Simulation summary

| formula | symmetry | system | theory | remark | effective mass of electrons [m_0] |
|---|---|---|---|---|---|
| PZT 50/50 | P4/mmm | at 9 GPa | LDA | doubtful | 0.67 |
| HfZnO3 | R32 | - | WC | - | 0.36 |
| WMoO6 | P4/n | -0.75% uniaxial strain along [100] | PBE | doubtful: the result may have an error that comes from the set-up or the analysis | 0.25 |
| MgCd4O5 | R3m | - | r2SCAN | - | 0.10 |
| HfZrTi2S8 | Pm | - | PBEsol | - | 0.40 |
| SrHfTa2O8 | Cm | +1.5% biaxial strain in the (001) plane, other dimensions held | PBE | - | 1.24 |
| Mo2S3Te | P3m1 | -4.5% biaxial strain in the (0001) plane, other dimensions held | r2SCAN+D3(BJ) | - | 0.48 |
| KLiTa2O6 | C2 | +2% biaxial strain in the (010) plane | LDA | - | 1.84 |
| CuGaSSe | Cc | -2.4% biaxial strain in the (100) plane | r2SCAN | - | 0.11 |
| Ge2Y2O5 | P-3m1 | - | r2SCAN+rVV10 | - | 0.44 |
| boron suboxide | R-3m | +1.6% uniaxial strain along [1-100] | BLYP | - | 0.36 |
| Sb3AsSe3 | R3m | +1.2% uniaxial strain along [1-100] | r2SCAN+rVV10 | doubtful | 1.20 |